We ran PBE0-D3(BJ) on the gas-phase reaction Hf(OMe)3(OtBu) → Hf(OMe)3 + OtBu and found that its R(Hf-O_LG) in the reactant, LG = leaving group is 1.913 angstrom, its total Wiberg-Mayer bond index to the leaving ligand is 0.98, its reciprocal of the compliance constant of the bond that breaks is 403 N/m, its Σq_Bader over the atoms of the leaving ligand, reactant state is -0.66 e and its electronic dissociation energy to unrelaxed fragments is 514 kJ/mol.